With r²SCAN, we obtain for Cs3F6La (P21/c) a formation energy of -3.52 eV/atom. With HSE06, we obtain for Ba2CdH6 (I4/mmm) a formation energy of -0.37 eV/atom.